* three-step thermal ALD of Ir on the Ir(111) surface (Ir(acac)(CO)$_2$ → NH$_3$ → H$_2$), doses: 10 Pa for 2 s then 100 Pa for 10 s then 100 Pa for 10 s, with 5 s purges, acac: acetylacetonate: a mean-field microkinetic model on optB88-vdW//rev-vdW-DF2 (worse than guessing on published processes) (remark: this model missed its lab check; the model has no sink for the precursor's carbon, so any that stays limits growth; unlimited, CVD-like growth from an endless supply of gas, with solid C favoured) net Ir growth per cycle (400 °C) 9.6 atoms/nm²